Simulation summary

With r²SCAN, we obtain for Li2CuZn (Fm-3m) a volume per atom of 13.2 A^3/atom.
With HSE06, we obtain for YBiAsCl₃ (No. 147) a calculated min. direct gap of 1.82 eV and a calculated electronic band gap E_g with SOC included of 1.15 eV.
With r²SCAN, we obtain for Li₄₇TcO₂₃N (No. 6) a net magnetic moment μ of 0.00 μB per atom.
With r²SCAN, we obtain for Cd2Al2C (R-3m) a calculated bandgap energy of 0.00 eV.
With the study of a defect (r2SCAN, against HSE06's band edges), we obtain for a H interstitial defect in KB₅C (No. 129) a formation energy of the defect with the Fermi level at mid-gap, under growth conditions that favour it of 2.30 eV.
Calculations on Se4S (C2) with G0W0 with spin-orbit coupling yield a calculated bandgap energy of 2.28 eV.
With r2SCAN+rVV10, we obtain for a neutral In vacancy in γ-indium(II) selenide (In-rich) an E_f of 2.47 eV.
Calculations on YSc₃Hf₅Ge₈Se₂₄ (No. 8) with r2SCAN+D4 yield an E_exf per unit area of 34.9 meV/Å^2 and an exfoliation energy excluding the vdW contribution of 23.4 meV/Å^2.
With PBEsol, we obtain for YZrAsS (No. 160) a formation energy of -1.64 eV atom⁻¹.
With r²SCAN, we obtain for the (10-10) surface of MgTiTa2N4 (P-3m1) an E_surf of 2.25 J m-2.
With LDA, we obtain for Ni2PtP (Cmcm) a shear modulus μ of 80 GPa and a modulus of elasticity of 216 GPa.
With r²SCAN, we obtain for LiBTeO₅ (No. 9) a ρ_calc of 4.82 g/cc, a decomposition energy ΔE_d (compound minus competing phases) of 6 meV per atom and a cohesive energy of the solid of 4.80 eV atom⁻¹.